Within a collision-limit estimate on r2SCAN-D4//PBE0-D3(BJ), the gas-phase reaction Pt(allyl)2 → Pt(allyl) + allyl (remark: not checked against measurements) is found to have a log10 of an upper bound on the high-pressure rate constant in s⁻¹ (200 °C) of -20.0, a log10 of an upper bound on the high-pressure rate constant in s⁻¹ (300 °C) of -12.8 and a log10 of an upper bound on the high-pressure rate constant in s⁻¹ (400 °C) of -7.8.